Simulation summary

Calculations on La2NiGa6 (space group Fm-3m) with r2SCAN meta-GGA yield a free-carrier plasma frequency of 3.97 eV, an RMS Fermi velocity of 5.94 ×10⁵ m/s and an electrical resistivity times electron MFP of 20.0 ×10⁻¹⁶ Ω m². With r2SCAN meta-GGA, we obtain for YFe2P2 (space group I4/mmm) a free-carrier plasma frequency of 3.17 eV, an RMS Fermi velocity of 3.90 ×10⁵ m/s, an electrical resistivity times electron MFP of 19.9 ×10⁻¹⁶ Ω m², a ħω_p,min of 2.73 eV, a highest plasma frequency ω_p in any direction of 3.37 eV and a resistivity scaling figure of merit ρλ for the best axis of 17.3 ×10⁻¹⁶ Ω m². Calculations on Ta5Nb4W (space group P4/mmm) with r2SCAN meta-GGA yield a free-carrier plasma frequency of 7.56 eV, an RMS Fermi velocity of 5.67 ×10⁵ m/s, an electrical resistivity times electron MFP of 5.17 ×10⁻¹⁶ Ω m², a ħω_p,min of 6.14 eV, a highest plasma frequency ω_p in any direction of 8.18 eV and a resistivity scaling figure of merit ρλ for the best axis of 4.37 ×10⁻¹⁶ Ω m². With r2SCAN meta-GGA, we obtain for V2Mo2C3 (space group C2/m) a free-carrier plasma frequency of 4.22 eV, an RMS Fermi velocity of 3.79 ×10⁵ m/s, an electrical resistivity times electron MFP of 11.4 ×10⁻¹⁶ Ω m², a ħω_p,min of 3.39 eV, a highest plasma frequency ω_p in any direction of 5.28 eV and a resistivity scaling figure of merit ρλ for the best axis of 7.59 ×10⁻¹⁶ Ω m².